Computed values

With r2SCAN+rVV10, we obtain for Pd on Mo's site in 3R-MoS2 (R3m) (remark: this charge state isn't settled) a Q_Bader(Pd), q = +1 of 0.36 e, a Q_Bader(Pd), q = 0 of 0.36 e and a Q_Bader(Pd), q = -2 of 0.35 e. With DFT (r2SCAN), we obtain for the Pd_B defect in Al7BN8 (Cm) (ordered alloy) a Q_Bader(Pd), q = +2 of 0.98 e, a Q_Bader(Pd), q = +1 of 0.88 e, a Q_Bader(Pd), q = -2 of 0.23 e and a Q_Bader(Pd), q = -3 of -0.25 e. Calculations on the Pd_Ga defect in zinc-blende gallium monophosphide (F-43m) with DFT (r2SCAN) (remark: this charge state isn't settled) yield a Q_Bader(Pd), q = +1 of 0.00 e and a Q_Bader(Pd), q = -1 of -0.05 e.